Simulation summary

PET-OMat-S (machine-learned potential) predicts that Mg2CdN2 (I4/mmm) has a Voigt–Reuss–Hill shear modulus of 37.16 GPa, a Hill Young's modulus EH of 98.99 GPa, a c11 of 207.1 GPa, a c12 of 13.17 GPa, a c13 of 39.14 GPa and a c33 of 311.6 GPa.

SevenNet-0 (machine-learned potential) gives Ba2La2O2Se3 (#12) a Voigt–Reuss–Hill shear modulus of 16.51 GPa, a Hill Young's modulus EH of 42.64 GPa, a highest zone-center phonon frequency of the computed cell of 510.6 cm⁻¹, a VRH Poisson's ratio of 0.292, a polycrystalline longitudinal sound velocity of 3.254 km s⁻¹ and a vt (polycrystal) of 1.765 km s⁻¹.

PBEsol predicts that In2Ga2P3Bi (#35) has a Voigt–Reuss–Hill shear modulus of 30.66 GPa, a Hill Young's modulus EH of 78.77 GPa, a VRH Poisson's ratio of 0.285, a polycrystalline longitudinal sound velocity of 4.301 km s⁻¹, a vt (polycrystal) of 2.360 km s⁻¹ and an elastic Debye temperature θD of 266.8 K.

Stillinger-Weber (force field) predicts that Hg4Se3Te (#25) has a Voigt–Reuss–Hill shear modulus of 17.25 GPa, a Hill Young's modulus EH of 46.29 GPa, a VRH Poisson's ratio of 0.342, a polycrystalline longitudinal sound velocity of 2.954 km s⁻¹, a vt (polycrystal) of 1.448 km s⁻¹ and an elastic Debye temperature θD of 156.8 K.